Task: estimate the DFT-r2SCAN result for a-SiBNH (atomic ratio Si:B:N:H = 16:36:27:21, ρ = 2.786 g/cm³) (remark: a learned potential made the glass).
Answer: low-frequency dielectric constant 12.040

Q: What does DFT-r2SCAN give for amorphous Ge24Se29Te27S20 (remark: a learned potential made the glass)?
A: The low-frequency dielectric constant is 11.037.

Q: What does DFT-r2SCAN give for a-Se0.59Ge0.36In0.05 (remark: a learned potential made the glass)?
A: The low-frequency dielectric constant is 13.694.

Q: What does DFT-r2SCAN give for amorphous germanium-antimony-selenium (30 at.% Ge, 10 at.% Sb and 60 at.% Se) (remark: a learned potential made the glass)?
A: The low-frequency dielectric constant is 15.010.

Task: estimate the DFT-r2SCAN result for a-Al0.84La0.08Si0.08Ox (remark: a learned potential made the glass).
Answer: low-frequency dielectric constant 9.553

Q: What does DFT-r2SCAN give for a-Ta0.64Nb0.27Si0.09Ox (remark: a learned potential made the glass)?
A: The low-frequency dielectric constant is 20.090.

Task: estimate the DFT-r2SCAN result for amorphous aluminum silicon boron oxynitride (Al0.49Si0.28B0.23O1.093N0.364) (remark: a learned potential made the glass).
Answer: low-frequency dielectric constant 6.881

Q: What does DFT-r2SCAN give for a-Te0.48Ga0.23Se0.21Ge0.08 (remark: a learned potential made the glass)?
A: The low-frequency dielectric constant is 23.256.

Task: estimate the DFT-r2SCAN result for a-Si0.88Sr0.07Ge0.05Ox (remark: a learned potential made the glass).
Answer: low-frequency dielectric constant 4.288

Q: What does DFT-r2SCAN give for amorphous tin indium gallium oxide (In/(Sn+In+Ga) = 0.39, Ga/(Sn+In+Ga) = 0.17) (remark: a learned potential made the glass)?
A: The low-frequency dielectric constant is 13.616.

Q: What does DFT-r2SCAN give for a-Al0.39Sn0.39Zn0.22Ox (remark: a learned potential made the glass)?
A: The low-frequency dielectric constant is 11.992.

Q: What does DFT-r2SCAN give for amorphous indium gallium zinc oxide (Ga/(In+Ga+Zn) = 0.34, Zn/(In+Ga+Zn) = 0.15) (remark: a learned potential made the glass)?
A: The low-frequency dielectric constant is 14.126.

Task: estimate the DFT-r2SCAN result for a-Ta0.59Hf0.29Al0.12Ox (remark: a learned potential made the glass).
Answer: low-frequency dielectric constant 15.567

Q: What does DFT-r2SCAN give for a-Ti0.81Ta0.19Ox (remark: a learned potential made the glass)?
A: The low-frequency dielectric constant is 30.668.

Task: estimate the DFT-r2SCAN result for amorphous Zr58Hf42 oxide (remark: a learned potential made the glass).
Answer: low-frequency dielectric constant 23.322

Task: estimate the DFT-r2SCAN result for amorphous In94Hf6 oxide (remark: a learned potential made the glass).
Answer: low-frequency dielectric constant 16.130

Task: estimate the DFT-r2SCAN result for a-TiZrOx (Ti:Zr = 64:36) (remark: a learned potential made the glass).
Answer: low-frequency dielectric constant 28.389

Task: estimate the DFT-r2SCAN result for a-SiTiGeOx (Si:Ti:Ge = 74:21:5) (remark: a learned potential made the glass).
Answer: low-frequency dielectric constant 5.391

Q: What does DFT-r2SCAN give for a-Al0.93Ti0.07Ox (remark: a learned potential made the glass)?
A: The low-frequency dielectric constant is 8.931.

Task: estimate the DFT-r2SCAN result for amorphous hafnium strontium oxynitride (Hf0.75Sr0.25O1.317N0.289) (remark: a learned potential made the glass).
Answer: low-frequency dielectric constant 18.538

Q: What does DFT-r2SCAN give for amorphous aluminum boron silicon oxynitride (Al0.38B0.37Si0.25O0.953N0.448) (remark: a learned potential made the glass)?
A: The low-frequency dielectric constant is 6.146.

Q: What does DFT-r2SCAN give for a-Nb0.67Ti0.2Pb0.13Ox (remark: a learned potential made the glass)?
A: The low-frequency dielectric constant is 22.654.

Q: What does DFT-r2SCAN give for amorphous silicon aluminum oxynitride (Si0.75Al0.25O1.738N0.091) (remark: a learned potential made the glass)?
A: The low-frequency dielectric constant is 4.835.

Q: What does r2SCAN+rVV10 give for a-Se0.36Sb0.33Te0.31 (remark: a learned potential made the glass)?
A: The εs is 39.8.